According to r²SCAN+rVV10, tricarbonyl(trimethylenemethane)ruthenium adsorbed on a full inhibitor layer of 1,3-diisopropylimidazol-2-ylidene (bound by IiPr → IiPr*; 1.3 per nm²), less one molecule per cell, on bare Cu(111) (1.48 nm² cell) has a closest C···Cu contact, C of the molecule to Cu of the surface of 2.07 angstrom, a z(Ru, precursor) − z(top heavy atom, undisturbed layer) of -2.1 angstrom and a Bader net charge of the adsorbate of -0.79 e.